Computed values

Calculations on BiAl18In17P36 (Pm, #6) with r2SCANh yield a volume of 23 Å³/atom. With r²SCAN, we obtain for BaTe2O6 (Cmcm, #63) a volume of 15 Å³/atom.